formula  symmetry  case  method  remark  result
NbO  -  thin film exposing the (110) face, ≈10 Å thick, Nb → Ta substitution at the outermost Nb sites  vdW-DF2  -  average DOS within approximately ±0.2 eV of the Fermi level 0.615 states/eV per atom
monoclinic ordered ZrS₀.₄Se₁.₆  #12  neutral missing Se atom (site 4 of 4), supercell size: 30 atoms  r2SCAN+D3(BJ)  doubtful: the moment doesn't fit the electron count, so bands are partly filled on this k-mesh  computed largest energy gap near the Fermi level 0.651 eV; computed gap between the highest occupied and lowest unoccupied levels 0.000 eV
tetragonal ordered In₀.₄Al₀.₆N  #119  C incorporated on the N sublattice (site 3 of 3), sublattice concentration 1/25  DFT (PBEsol)  doubtful  computed largest energy gap near the Fermi level 0.895 eV
Heusler MnCu₂In  -  (110) surface, film 4.3 angstroms in thickness  r2SCAN+rVV10  -  net spin moment 1.12 μB/atom
orthorhombic Hf₃MnN  #63  (110) surface, film 9.3 angstroms in thickness  DFT (r2SCAN)  doubtful  avg. NN distance rNN 2.288 Å; slab thickness between the outermost nuclei 8.433 Å; minimum interatomic distance 2.113 Å
monoclinic TiCu₂Al  #10  neutral Ti-on-Al antisite, supercell size: 36 atoms  DFT (r2SCAN)  -  average displacement of first-nearest-neighbor atoms away from the defect site 0.039 Å; largest host-atom relaxation distance 0.162 Å
rhombohedral V₃Mo₃Si₂  #155  (101̄0) surface, film 7.8 angstroms in thickness  DFT (r2SCAN)  -  avg. NN distance rNN 2.421 Å; slab thickness between the outermost nuclei 6.375 Å; minimum interatomic distance 2.314 Å
cubic TaW  #227  -  EAM (force field)  -  volume 16.8 Å³ per atom
trigonal MgZn₅S₅Te  #156  neutral missing S atom (site 1 of 5), supercell size: 48 atoms  DFT (PBEsol)  -  computed gap between the highest occupied and lowest unoccupied levels 0.183 eV
monoclinic MgGeNb₂O₈  #8  neutral missing O atom (site 6 of 8), supercell size: 36 atoms  DFT (PBEsol)  -  average displacement of first-nearest-neighbor atoms away from the defect site -0.010 Å; largest host-atom relaxation distance 0.344 Å
orthorhombic Ti₃ZnAl  #63  (001) surface, film 7.8 angstroms in thickness  MS-PBEl  doubtful: it includes the strain energy of another functional's geometry  surface energy γ 1.85 J m⁻²
Fe₂NiTe₂  -  Ga incorporated on the Fe sublattice in a sheet, sublattice concentration 1/8  hybrid DFT (HSE06)  doubtful: it includes the strain energy of another functional's geometry  substitution energy 0.13 eV
rhombohedral MgSc₄PdCu₂  #166  (112̄0) surface, film 11.7 angstroms in thickness  r2SCAN+D3(BJ)  -  computed band-gap energy 0.00 eV
hexagonal TaCrB₄  #191  Ti incorporated on the Cr sublattice, sublattice concentration 1/4  MS-B86bl  -  average DOS within approximately ±0.4 eV of the Fermi level 0.267 states/eV per atom; spin polarization around the Fermi energy 8.76 %; total magnetic moment per cell 5.982 Bohr magnetons; maximum spin magnetic moment on a single atom 2.070 Bohr magnetons
orthorhombic InGaSe₃  #36  nanosheet, 2-layer slab  r2SCAN+D3(BJ)  doubtful  harmonic mean of the directional hole effective masses 0.617 mₑ
monoclinic MgSc₂CSb  #10  Si incorporated on the C sublattice, sublattice concentration 1/6  hybrid DFT (HSE06)  doubtful: it includes the strain energy of another functional's geometry  substitution energy 2.11 eV